Task: estimate the r2SCAN result for B7Li3O12 in P-1.
Answer: elastic constant (C45) -2.4 GPa, elastic constant (C46) -5.3 GPa and elastic constant (C56) -11.9 GPa